Within PET-OMat-S (machine-learned potential), tetragonal ordered KNaS0.5Se0.5 (P4mm, tetragonal) is found to have a Voigt–Reuss–Hill shear modulus of 12.44 GPa, an E_Hill of 31.25 GPa, an elastic constant C11 of 41.39 GPa, an elastic constant C12 of 5.40 GPa, an elastic constant C13 of 15.46 GPa and an elastic constant C33 of 37.31 GPa.